[optB88-vdW//r2SCAN+rVV10] OH-covered wurtzite CoO(0001) (5.7 bridging OH/nm²) as a model for the native oxide on Co, reaction [C2H3O2]* + MoCl5 → Cl* + [C2H3O2]MoCl4* at a full inhibitor layer of acetic acid (bound by AcOH + OH* → C2H3O2* + H2O; 5.7 per nm²), less one molecule per cell,, simulation cell cross-section 1.40 nm² (remark: not checked against measurements; from a constrained structure, not a true saddle; its electronic state is in doubt; this method nearly closes the oxide's gap): transition-state level, with the zero of energy at the separated reactants = -0.67 eV, activation energy from the adsorbed state = 0.84 eV
[rev-vdW-DF2//r2SCAN+rVV10] a-Al2O3 with a surface OH coverage of 7.2 per nm², reaction MoOF4 → MoOF3* + F* at a full inhibitor layer of bis(dimethylamino)dimethylsilane (bound by SiMe2(NMe2)2 + H* → SiC4H12N* + C2H7N; 1.8 per nm²), simulation cell cross-section 1.11 nm² (remark: not checked against measurements; one patch of a glass that a learned potential made; the slab has a lower form; the top may be a constrained point on the way into the layer): transition-state level, with the zero of energy at the separated reactants = -0.09 eV, ΔE_TS, inhibited minus uninhibited surface, each at its best site = 0.34 eV
[r2SCAN on r2SCAN+rVV10 geometries] a-SiO_x with x = 1.75 (simulation cell: Si40O70), reaction Si-O + HF → Si-F + H-O of one molecule with one Si-O bond, scission of a representative 1.62 Å bond, with 4 O around the attacked silicon and 2 Si subtending 135° at the leaving oxygen (remark: barely checked against measurements; the glass is a bond-switching model; probably about 0.2 eV too low, to judge by coupled cluster on molecules; the attacked bond doesn't fully break; a higher saddle may lie on the way): ΔE‡ (relative to the separated gas molecule and glass) = 1.15 eV, activation energy E_a from the lowest-energy pre-reaction state at the bond = 1.49 eV
[rev-vdW-DF2//r2SCAN+rVV10] pristine W(110), reaction HfCpCl3 → C5H4Cl3Hf* + H* (by C-H scission; HfCpCl3 = trichloro(cyclopentadienyl)hafnium) at a full inhibitor layer of acetylacetone (enol) (bound by Hacac → C5H7O2* + ½ H2; 2.7 per nm²), simulation cell cross-section 1.48 nm² (remark: not checked against measurements): transition-state level, with the zero of energy at the separated reactants = 2.57 eV, activation energy from the adsorbed state = 3.04 eV, ΔE_TS, inhibited minus uninhibited surface, each at its best site = 5.02 eV, ΔE_r for forming the adsorbed products from the non-interacting reactants = 1.80 eV
[r2SCAN+rVV10] pristine Ru(0001), reaction HfCp(NMe2)3 → C11H22HfN3* + H* (by C-H scission; HfCp(NMe2)3 = (cyclopentadienyl)tris(dimethylamido)hafnium) at a full inhibitor layer of methanethiol (bound by MeSH → CH3S* + ½ H2; 6.3 per nm²), less one molecule per cell,, simulation cell cross-section 1.57 nm² (remark: not checked against measurements; the inhibitors move aside, over an unknown barrier): transition-state level, with the zero of energy at the separated reactants = -0.01 eV, activation energy from the adsorbed state = 0.77 eV, ΔE_TS, inhibited minus uninhibited surface, each at its best site = 3.04 eV, ΔE_r for forming the adsorbed products from the non-interacting reactants = -0.57 eV
[rev-vdW-DF2//r2SCAN+rVV10] hydroxylated m-ZrO2(-111) with 4.5 bridging OH/nm², reaction [C4H8O]H* + Hf(NMe2)4 → [C4H8O]Hf(NMe2)3* + HNMe2 (Hf(NMe2)4 = tetrakis(dimethylamido)hafnium) at a full inhibitor layer of butanal (bound by butanal + H* → C4H9O*; 3.0 per nm²), less one molecule per cell,, simulation cell cross-section 1.33 nm² (remark: not checked against measurements; an unconfirmed saddle): transition-state level, with the zero of energy at the separated reactants = -0.60 eV, activation energy from the adsorbed state = 0.90 eV
[HSE06-D3(BJ)//r2SCAN+rVV10] a-SiO2 with a surface OH coverage of 4.1 per nm², reaction [C2F3O2]* + Ru(tmm)(CO)3 → [C2F3O2]Ru(tmm)(CO)2* + CO (Ru(tmm)(CO)3 = tricarbonyl(trimethylenemethane)ruthenium) at a full inhibitor layer of CF3COOH (bound by CF3COOH + OH* → C2O2F3* + H2O; 3.4 per nm²), simulation cell cross-section 1.45 nm² (remark: not checked against measurements; an unconfirmed saddle; one patch of a glass that a learned potential made; the slab has a lower form): transition-state level, with the zero of energy at the separated reactants = 1.40 eV, activation energy from the adsorbed state = 1.92 eV
[rev-vdW-DF2//r2SCAN+rVV10] bare Cu(111), reaction Hf(NEtMe)4 → C12H31HfN4* + H* (by C-H scission; Hf(NEtMe)4 = tetrakis(ethylmethylamido)hafnium) at a full inhibitor layer of acetic acid (bound by AcOH → C2H3O2* + ½ H2; 6.7 per nm²), 1.48 nm² cell (remark: not checked against measurements; the inhibitors move aside, over an unknown barrier): transition-state level, with the zero of energy at the separated reactants = 2.18 eV, activation energy from the adsorbed state = 2.68 eV, ΔE_TS, inhibited minus uninhibited surface, each at its best site = 2.94 eV
[r2SCAN+rVV10] hydrogenated amorphous silicon carbide (SiC:H) with 42% H (modelled as Si40C44H60), reaction Si-CH3 + H2O → Si-OH + CH4 of one molecule with one Si-CH3 bond, at one 1.85 Å bond picked for a low transition state, with the attacked Si bonded to 4 C, and the leaving C to 3 H and 1 Si at angles of 105°, 111° and 116° to the bond (remark: barely checked against measurements; the glass is a bond-switching model; probably about 0.2 eV too low, to judge by coupled cluster on molecules): ΔE‡ (relative to the separated gas molecule and glass) = 1.63 eV, activation energy E_a from the lowest-energy pre-reaction state at the bond = 2.15 eV
[r2SCAN+rVV10] a-HfO2 with a surface OH coverage of 6.7 per nm², reaction [C6H6N]* + Ru(tmm)(CO)3 → [C6H6N]Ru(tmm)(CO)2* + CO (Ru(tmm)(CO)3 = tricarbonyl(trimethylenemethane)ruthenium) at a full inhibitor layer of aniline (bound by aniline + OH* → C6H6N* + H2O; 4.2 per nm²), less one molecule per cell,, simulation cell cross-section 1.19 nm² (remark: not checked against measurements; from a constrained structure, not a true saddle; one patch of a glass that a learned potential made): transition-state level, with the zero of energy at the separated reactants = 1.95 eV, activation energy from the adsorbed state = 2.52 eV
[rev-vdW-DF2//r2SCAN+rVV10] clean Si(001)-2×1, with one As atom in the nearest like top site that isn't bonded to the site, reaction AsH3(g) → AsH2* + H* (dissociative adsorption) at the two atoms of one dimer (bare Si and bare Si), 2.36 nm² cell (remark: r2SCAN+rVV10 missed its lab check on barriers; a lower path may exist): ΔE‡ measured from the infinitely separated reactants = -0.26 eV, reverse activation energy = 2.07 eV
[optB88-vdW//r2SCAN+rVV10] NH2/NH-terminated amorphous Si3N4 (4.3 NH2/nm², 4.3 NH/nm²), reaction [C2H3O2]* + WCl5 → Cl* + [C2H3O2]WCl4 at a full inhibitor layer of acetic acid (bound by AcOH + NH2* → C2H3O2* + NH3; 4.3 per nm²), simulation cell cross-section 1.16 nm² (remark: not checked against measurements; its edge-sharing tetrahedra may be unusually reactive; one patch of a glass that a learned potential made; the slab has a lower form): transition-state level, with the zero of energy at the separated reactants = 0.12 eV, activation energy from the adsorbed state = 1.18 eV, reaction energy including product desorption, relative to the separated reactants = -0.06 eV
[optB88-vdW//r2SCAN+rVV10] pristine Mo(110), reaction MoCl5 → MoCl4* + Cl* at a full inhibitor layer of methanethiol (bound by MeSH → CH3S* + ½ H2; 7.8 per nm²), less one molecule per cell,, simulation cell cross-section 1.54 nm² (remark: not checked against measurements; from a constrained structure, not a true saddle; the inhibitors move aside, over an unknown barrier): transition-state level, with the zero of energy at the separated reactants = -1.10 eV
[PBE0-D3(BJ) on r2SCAN+rVV10 geometries] FSG (SiOF) with 7 at.% F (modeled as Si36F8O68), reaction Si-F + HBr → Si-Br + HF of one molecule with one Si-F bond, local environment of one 1.59 Å bond selected for an energetically low transition state: target Si linked to 1 F and 3 O, outgoing F to 1 Si (remark: barely checked against measurements; the glass is a bond-switching model; probably about 0.2 eV too low, to judge by coupled cluster on molecules): ΔE‡ (relative to the separated gas molecule and glass) = 1.45 eV, activation energy E_a from the lowest-energy pre-reaction state at the bond = 1.67 eV
[rev-vdW-DF2//r2SCAN+rVV10] bare TiN(100) slab, reaction Ru(tmm)(CO)3 → Ru(tmm)(CO)2* + CO* (Ru(tmm)(CO)3 = tricarbonyl(trimethylenemethane)ruthenium) at a full inhibitor layer of trichloro(propyl)silane (bound by Si(nPr)Cl3 → SiC3H7Cl2* + Cl*; 1.7 per nm²), simulation cell cross-section 1.78 nm² (remark: not checked against measurements; from a constrained structure, not a true saddle): transition-state level, with the zero of energy at the separated reactants = 0.64 eV, activation energy from the adsorbed state = 1.53 eV, ΔE_TS, inhibited minus uninhibited surface, each at its best site = 0.94 eV
[r2SCAN on r2SCAN+rVV10 geometries] amorphous SiO2 with one OH group to six Si (modelled as Si36O75H6), reaction Si-O + HCl → Si-Cl + H-O of one molecule with one Si-O bond, at one 1.64 Å bond picked as typical, with the attacked Si bonded to 4 O, and the leaving O to 2 Si at an angle of 132° to the bond (remark: barely checked against measurements; the glass is a bond-switching model; probably about 0.2 eV too low, to judge by coupled cluster on molecules; the highest of 2 saddles; includes a lasting rearrangement of the glass): ΔE‡ (relative to the separated gas molecule and glass) = 1.94 eV
[optB88-vdW//r2SCAN+rVV10] a-Ta2O5 with a surface OH coverage of 4.7 per nm², reaction Ru(tmm)(CO)3 → Ru(tmm)(CO)2* + CO (Ru(tmm)(CO)3 = tricarbonyl(trimethylenemethane)ruthenium) at a full inhibitor layer of acetic acid (bound by AcOH + OH* → C2H3O2* + H2O; 3.9 per nm²), less one molecule per cell,, simulation cell cross-section 1.27 nm² (remark: not checked against measurements; from a constrained structure, not a true saddle; one patch of a glass that a learned potential made; the slab has a lower form): transition-state level, with the zero of energy at the separated reactants = 0.58 eV, activation energy from the adsorbed state = 1.96 eV, ΔE_TS, inhibited minus uninhibited surface, each at its best site = 0.03 eV
[rev-vdW-DF2//r2SCAN+rVV10] Cu2O(100) surface bearing 5.6 bridging OH groups per nm², representing the native oxide of copper, reaction RuO4 → RuO3* + O*, simulation cell cross-section 1.43 nm² (remark: r2SCAN+rVV10 missed its lab check on barriers; a lower path may exist; a spin crossing wasn't calculated; a structure isn't fully relaxed; its electronic state is in doubt): transition-state level, with the zero of energy at the separated reactants = -0.37 eV
[rev-vdW-DF2//r2SCAN+rVV10] amorphous MoO3 with 4.1 OH/nm² (model of the native oxide on Mo), reaction O-H* + MoO2Cl2 → O-MoO2Cl* + HCl at a full inhibitor layer of 3-hexyne (bound by hexyne + H* → C6H11*; 2.7 per nm²), simulation cell cross-section 1.46 nm² (remark: not checked against measurements; from a constrained structure, not a true saddle; one patch of a glass that a learned potential made; the products lie above the transition state): transition-state level, with the zero of energy at the separated reactants = 0.25 eV, ΔE_TS, inhibited minus uninhibited surface, each at its best site = 0.08 eV
[r2SCAN+rVV10] disordered RuO2 adlayer on Ru(0001) with surface OH coverage of 3.8 per nm² (model of native RuOx on Ru), reaction O-[C3H9Si]* + HfCl4 → O-HfCl3* + [C3H9Si]Cl at a full inhibitor layer of (dimethylamino)trimethylsilane (bound by SiMe3(NMe2) + H* → SiC3H9* + C2H7N; 2.5 per nm²), simulation cell cross-section 1.57 nm² (remark: not checked against measurements; one patch of a glass that a learned potential made): transition-state level, with the zero of energy at the separated reactants = 1.79 eV, activation energy from the adsorbed state = 2.24 eV, ΔE_r for forming the adsorbed products from the non-interacting reactants = -0.52 eV, reaction energy including product desorption, relative to the separated reactants = -0.66 eV
[rev-vdW-DF2 on r2SCAN+rVV10 geometries] organosilicate glass (SiCOH) with two methyl groups to three Si (modelled as Si27C18O45H54), reaction Si-O + HF → Si-F + H-O of one molecule with one Si-O bond, at one 1.61 Å bond picked as typical, with the attacked Si bonded to 4 O, and the leaving O to 2 Si at an angle of 145° to the bond (remark: barely checked against measurements; the glass is a bond-switching model; probably about 0.2 eV too low, to judge by coupled cluster on molecules; the highest of 2 saddles): ΔE‡ (relative to the separated gas molecule and glass) = 0.90 eV, activation energy E_a from the lowest-energy pre-reaction state at the bond = 1.34 eV
[rev-vdW-DF2 on r2SCAN+rVV10 geometries] Si46N32C26H28 model of a-SiCN:H at 21 at% H, reaction Si-N + H2O → Si-OH + H-N of one molecule with one Si-N bond, at one 1.79 Å bond picked for a low transition state and for a low product, with the attacked Si bonded to 1 H and 3 N, and the leaving N to 3 Si at angles of 89° and 120° to the bond (remark: barely checked against measurements; the glass is a bond-switching model; this glass's gap and easiest reactions may be those of defects; probably about 0.2 eV too low, to judge by coupled cluster on molecules; the highest of 2 saddles): ΔE‡ (relative to the separated gas molecule and glass) = 0.38 eV, activation energy E_a from the lowest-energy pre-reaction state at the bond = 1.03 eV
[PBE0-D3(BJ) on r2SCAN+rVV10 geometries] SrTiO3 glass, reaction Sr-O + H2O → Sr-OH + H-O of one molecule with one Sr-O bond, one site picked for a low TS, d(Sr–O) = 2.76 Å, CN(attacked Sr) = 7 O, CN(leaving O) = 2 Ti + 2 Sr, angles to the bond at O = 93°, 95°, 135° (remark: barely checked against measurements; a learned potential made the glass; other bonds change too; probably about 0.2 eV too low, to judge by coupled cluster on molecules; the search is unsure in glasses with a metal; the attacked bond doesn't fully break): ΔE‡ (relative to the separated gas molecule and glass) = -0.60 eV, activation energy E_a from the lowest-energy pre-reaction state at the bond = 0.25 eV
[r2SCAN on r2SCAN+rVV10 geometries] amorphous SiBCN with 8% H (modelled as Si28B24N54C8H10), reaction B-N + NH3 → B-NH2 + H-N of one molecule with one B-N bond, at one 1.46 Å bond picked for a low transition state, with the attacked B bonded to 1 N and 2 C, and the leaving N to 1 B and 2 Si at angles of 98° and 130° to the bond (remark: barely checked against measurements; the glass is a bond-switching model; this glass's gap and easiest reactions may be those of defects; probably about 0.2 eV too low, to judge by coupled cluster on molecules; the attacked bond doesn't fully break): ΔE‡ (relative to the separated gas molecule and glass) = 0.21 eV, activation energy E_a from the lowest-energy pre-reaction state at the bond = 1.24 eV